DFT results

[PET-MAD, by classical dynamics at 300 K] rhombohedral Ca2Sc8Pt9 (#166), temperature: 1200: linear thermal expansion coefficient at room temperature from molecular dynamics with a universal interatomic potential = 14.4 ppm/K
[PET-OMat, by classical dynamics at 300 K] cubic NdB6 (#221), temperature: 1600: linear thermal expansion coefficient at room temperature from molecular dynamics with a universal interatomic potential = 10.3 ppm/K
[PET-MAD, by classical dynamics at 300 K] monoclinic Na2Zr7N10 (#12), temperature: 1600: linear thermal expansion coefficient at room temperature from molecular dynamics with a universal interatomic potential = 8.9 ppm/K
[PET-MAD, by classical dynamics at 300 K] monoclinic Rb3Y18Sn4Se17 (#12), temperature: 1200: linear thermal expansion coefficient at room temperature from molecular dynamics with a universal interatomic potential = 14.5 ppm/K